Compound  Space group  Method  Result
FeB-type NdPt  -  r²SCAN  ρ 11.72 g/cm^3; energy above the convex hull of competing phases -96 meV per atom; DOS at the Fermi level 0.52 per eV per atom
rhombohedral CaGd3Tb4N8  R-3m  r²SCAN  ρ 8.65 g/cm^3; energy above the convex hull of competing phases 32 meV per atom; DOS at the Fermi level 0.28 per eV per atom
orthorhombic LuPd  Cmcm  r²SCAN+rVV10  ρ 11.42 g/cm^3; energy above the convex hull of competing phases -48 meV per atom; cohesive energy 5.46 eV atom⁻¹; DOS at the Fermi level 0.58 per eV per atom
tetragonal Pb(CO3)2  I-42d  r²SCAN  ρ 3.85 g/cm^3; energy above the convex hull of competing phases 137 meV per atom; cohesive energy 5.05 eV atom⁻¹